Calculations on HBiSe₂O₆ (Cmc2₁, No. 36) with rVV10 yield a direction-averaged hole mass mh (harmonic mean) of 1.963 m₀.

Calculations on TlLaI (P-3m1, No. 164) with DFT (LDA) yield a direction-averaged hole mass mh (harmonic mean) of 0.497 m₀, a G_Hill of 14.39 GPa, a VRH Young's modulus of 36.70 GPa, an elastic constant C11 of 69.37 GPa and an elastic constant C12 of 24.37 GPa.

With DFT (LDA), we obtain for an ultrathin sheet of CdBr₂ (R-3m, No. 166) (2 monolayers) a direction-averaged hole mass mh (harmonic mean) of 0.784 m₀.

With DFT (r2SCAN), we obtain for GaNbO4 (Pnc2) (remark: doubtful) a direction-averaged hole mass mh (harmonic mean) of 2.163 m₀.

With DFT (r2SCAN), we obtain for ordered PbSe₀.₂₅Te₀.₇₅ (P-1, No. 2) (remark: doubtful) a direction-averaged hole mass mh (harmonic mean) of 0.131 m₀.

Calculations on Y₂Ge₃N₄O₃ (P-42₁m, No. 113) with r2SCAN+D3(BJ) yield a direction-averaged hole mass mh (harmonic mean) of 1.843 m₀.

With DFT (LDA), we obtain for TlLi₂Cl₃ (Immm, No. 71) a direction-averaged hole mass mh (harmonic mean) of 0.865 m₀.

With TASK, we obtain for a sheet of Te2Se (R3m) (2 layers) a direction-averaged hole mass mh (harmonic mean) of 0.732 m₀.

With DFT (r2SCAN), we obtain for GaAlSTeSe (P1) a direction-averaged hole mass mh (harmonic mean) of 0.539 m₀, a G_Hill of 20.57 GPa, a VRH Young's modulus of 50.41 GPa, a mixing energy relative to GaAlSSe₂ and GaAlSTe₂ in the Cc structure of 10.15 meV atom⁻¹, a Poisson's ratio νH in the Hill approximation of 0.226 and a longitudinal sound speed in the polycrystalline material of 3.735 km/s.

Calculations on BeHg3TeS3 (R3m) with DFT (r2SCAN) yield a direction-averaged hole mass mh (harmonic mean) of 0.859 m₀, a G_Hill of 19.81 GPa, a VRH Young's modulus of 52.72 GPa, a highest zone-center phonon frequency of the computed cell of 507.0 cm-1, a mixing energy relative to BeHg₃Te₄ and BeHg₃S₄ in the P-43m structure of 19.20 meV atom⁻¹ and a Poisson's ratio νH in the Hill approximation of 0.331.

With DFT-PBEsol, we obtain for GaAg₂BO₄ (I-4, No. 82) (remark: doubtful) a direction-averaged hole mass mh (harmonic mean) of 2.936 m₀.

Calculations on ordered Cs₀.₅Rb₀.₅LiMoO₄ (P3, No. 143) with DFT-PBEsol (remark: doubtful) yield a direction-averaged hole mass mh (harmonic mean) of 6.024 m₀.

Calculations on Na2LiSc6Nb3N12 (Fmm2) with DFT (r2SCAN) (remark: doubtful) yield a direction-averaged hole mass mh (harmonic mean) of 1.473 m₀.

With hybrid DFT (HSE06), we obtain for HfCs₂Br₂Cl₃I (Fmm2, No. 42) a direction-averaged hole mass mh (harmonic mean) of 0.927 m₀ and a mixing energy relative to Cs₂HfBr₅I and Cs₂HfCl₅I in the I4mm structure of 1.067 meV atom⁻¹.

With r2SCAN+D3(BJ), we obtain for an ultrathin sheet of ZnLiCl₃ (Cmc2₁, No. 36) (2 monolayers) a direction-averaged hole mass mh (harmonic mean) of 4.448 m₀.

With r2SCAN+rVV10, we obtain for Zr₂HfY₄O₁₂ (P-1, No. 2) (remark: doubtful) a direction-averaged hole mass mh (harmonic mean) of 2.029 m₀.